First-principles data

Within rev-vdW-DF2//r2SCAN+rVV10, the reaction C6H6O3P* + H* → PhPO3H2 at a full inhibitor layer of phenylphosphonic acid (bound by PhPO3H2 + OH* → PC6H6O3* + H2O; 3.4 per nm²) on amorphous SiO2 with 4.1 OH per nm² (1.45 nm² cell) (remark: r2SCAN+rVV10 missed its lab check on layers' densities and losses; one patch of a glass that a learned potential made; the saddle may be that of another motion; the slab has a lower form) is found to have an E_a of 2.21 eV.
The reaction Co(CO)3(NO) → Co(CO)3* + NO* on clean TiN (100) facet (1.16 nm² supercell) was studied in optB88-vdW//r2SCAN+rVV10 (remark: r2SCAN+rVV10 missed its lab check on barriers; its electronic state is in doubt; the adsorbed molecule has a nearly broken bond; the saddle may be that of another motion), where its activation energy from the adsorbed state equals 1.16 eV.
Within rev-vdW-DF2//r2SCAN+rVV10, the reaction O-H* + Ru(EtCp)2 → O-Ru(EtCp)* + EtCpH (Ru(EtCp)2 = bis(ethylcyclopentadienyl)ruthenium) at a full inhibitor layer of (dimethylamino)trimethylsilane (bound by SiMe3(NMe2) + H* → SiC3H9* + C2H7N; 3.1 per nm²) on hydroxylated monoclinic HfO2(-111) surface with 2.3 terminal and 2.3 bridging OH groups per nm² (1.31 nm² supercell) (remark: not checked against measurements; crowded by its periodic images; from a constrained structure, not a true saddle) is found to have an activation energy from the adsorbed state of 6.34 eV.
The reaction Ru(EtCp)2 → C14H17Ru* + H* (by C-H scission; Ru(EtCp)2 = bis(ethylcyclopentadienyl)ruthenium) at a full inhibitor layer of (dimethylamino)trimethylsilane (bound by SiMe3(NMe2) → SiC5H14N* + ½ H2; 2.2 per nm²), less one molecule per cell, on Ru (10-10), bare (0.92 nm² supercell) was studied in rev-vdW-DF2//r2SCAN+rVV10 (remark: not checked against measurements; crowded by its periodic images; its electronic state is in doubt; r2SCAN+rVV10's magnetism here may be an artefact), where its activation energy from the adsorbed state equals 0.74 eV.
Within optB88-vdW//r2SCAN+rVV10, the reaction HfCp(NMe2)3 → C11H22HfN3* + H* (by C-H scission; HfCp(NMe2)3 = (cyclopentadienyl)tris(dimethylamido)hafnium) on Cu (100), bare (1.01 nm² supercell) (remark: r2SCAN+rVV10 missed its lab check on barriers; crowded by its periodic images; the adsorbed molecule has a nearly broken bond) is found to have an activation energy from the adsorbed state of 1.27 eV.
The reaction O-H* + Ru(tmm)(CO)3 → O-Ru(CO)3(tmm·H)* (Ru(tmm)(CO)3 = tricarbonyl(trimethylenemethane)ruthenium) on OH- and H-passivated Si(100)-(2×1) with one of each on every dimer and the OH groups lined up on a single side of the row (1.18 nm² supercell) was studied in r2SCAN+rVV10 (remark: this method missed its lab check on barriers), where its activation energy from the adsorbed state equals 1.03 eV and its apparent activation energy relative to the separated reactants equals 0.46 eV.
The reaction N-H* + HfCp(NMe2)3 → N-Hf(C5H5)(NMe2)2* + HNMe2 (HfCp(NMe2)3 = (cyclopentadienyl)tris(dimethylamido)hafnium) on NH2/NH-terminated amorphous Si3N4 (4.3 NH2/nm², 4.3 NH/nm²) (1.16 nm² supercell) was studied in optB88-vdW//r2SCAN+rVV10 (remark: r2SCAN+rVV10 missed its lab check on barriers; a lower, reacted state exists; its edge-sharing tetrahedra may be unusually reactive; one patch of a glass that a learned potential made; the slab has a lower form), where its activation energy from the adsorbed state equals 0.67 eV.